Q: What does DFT-r2SCAN give for a Ga atom (neighbours O at 1.90, 1.91, 1.97 and 2.08 Å; H at 1.59 Å; nearest metal Ga at 2.90 Å; 1.59 Å from the defect) at an O vacancy holding two H (charge +2; as one H on metal and a hydroxyl; the missing O was bonded to 2 Ga and 1 Zn; nearest metals Ga at 1.9 Å, Ga at 1.9 Å, Ga at 2.9 Å, Zn at 3.0 Å and Zn at 3.3 Å) in a-Ga-Zn-O (cation ratio Ga:Zn = 1:2) (remark: not checked against measurements; a learned potential made the glass; without the cell's charged background, about 0.2 eV higher per unit of positive charge; with the core hole its sign may differ)?
A: The initial-state chemical shift of the Ga 1s binding energy from its mean in the defect-free film is 0.30 eV and the Ga 1s BE shift (initial state only, same atom, defective minus pristine) is 0.10 eV.

Q: What does DFT-r2SCAN give for a Ga atom (neighbours O at 1.82, 1.84, 1.84 and 1.87 Å; nearest metal Ga at 3.08 Å; 4.58 Å from the defect) at an O vacancy holding one H (charge 0; as H on metal; the missing O was bonded to 1 In, 1 Ga and 1 Zn; nearest metals In at 1.5 Å, Ga at 1.8 Å, Zn at 2.2 Å, Zn at 3.4 Å and Zn at 3.5 Å) in low-density amorphous structure of InGaZnO4 at 5.24 grams per cubic centimetre (remark: not checked against measurements; a learned potential made the glass; this method's Ga and In couplings were 30 to 70% too small in two measured radicals; the isotropic part lacks core polarization; this form is never the stable one in HSE06)?
A: The Ga-69 isotropic HFCC is 84.4 MHz, the ⁶⁹Ga hyperfine tensor eigenvalue closest to zero is 80.6 MHz, the ⁶⁹Ga HFC tensor principal value of intermediate magnitude is 81.1 MHz and the gallium-69 principal hyperfine parameter A of largest magnitude is 91.5 MHz.

Q: What does rev-vdW-DF2//r2SCAN+rVV10 give for acetylacetone (enol) adsorbed on GaAs(100)-(2×2), ending in As dimers with one H each (non-dissociative adsorption, θ = 0.78 nm⁻²) (remark: not checked against measurements)?
A: The binding energy to the surface (negative if bound) is -0.53 eV.

Q: What does harmonic transition-state theory on optB88-vdW//rev-vdW-DF2 give for the reaction AlH(CH3)2* → AlH(CH3)* + CH3* on Al-terminated RuAl(100) precovered with 2.5 Me-amd per nm² (1.61 nm² cell, Me-amd: N,N'-dimethylacetamidinate) (remark: the same calculation in rev-vdW-DF2 missed its lab check on clean surfaces' barriers)?
A: The log10 of the rate constant of the forward reaction in s⁻¹ at 200 °C is 3.6, the log10 of the rate constant of the forward reaction in s⁻¹ at 300 °C is 5.3, the log10 of the rate constant of the forward reaction in s⁻¹ at 400 °C is 6.5, the log10 of the reverse rate constant in s⁻¹ at 300 °C, per site at unit coverages is 6.2 and the log10 γ (reaction probability per gas-phase collision with the surface, no blocking by the layer, 300 °C) is 0.0.

Task: estimate the LAK on r2SCAN geometries result for N-substituted ZnSe (F-43m, 1.56% N occupancy on the Se site, 3.4×10²⁰ cm⁻³) (non-SOC calculation, ordered array of neutral impurities, host at its undoped r2SCAN lattice constants) (remark: not checked against measurements).
Answer: scattering potential of the dopant for valence band holes (product of cell volume and r.m.s. matrix element, wave vector change 0.48 Å⁻¹, 0.13 eV from the band edge) 17 eV Å³

Q: What does optB86b-vdW on r2SCAN geometries give for Bi on N's site in Ti2N (space group P42/mnm) (rich limits set by the pure elements or spontaneous vacancies, ignoring other compounds) (remark: not checked against measurements)?
A: The dissolution energy of Bi from bulk Bi (Ti-rich) is 6.57 eV and the dissolution energy of Bi from bulk Bi (N-rich) is 10.92 eV.

Q: What does LC-ωPBE-D3(BJ)/SMD//B3LYP-D4 give for the H3PO4/H3O⁺ etching step on Si(OH)2-O in the Si(OH)2O(SiH2O)3 ring model of SiO2, cleaving its Si-O bond in water (3 more waters included explicitly, 1 mol dm⁻³ etchant with its components already associated, proceeds associatively) (remark: this method missed its lab check; the change with temperature is unreliable)?
A: The log10 of the reaction rate per bond in 1/s from the Eyring equation at 80 °C with the preassociated etchant complex at 1 M is 1.6 and the log10 of the reaction rate per bond in 1/s from the Eyring equation at 160 °C with the preassociated etchant complex at 1 M is 1.5.

Q: What does r2SCAN-D4//ωB97X-D3(BJ) give for the reaction of Ti(CH3)Cl3 with N2H4 to form Ti(NH2NH)(CH3)Cl2 and HCl in the gas phase (remark: the same calculation in ωB97M-V missed its lab check on transition metals' reaction enthalpies)?
A: The ΔH_r(T = 298 K) is 24.3 kJ/mol.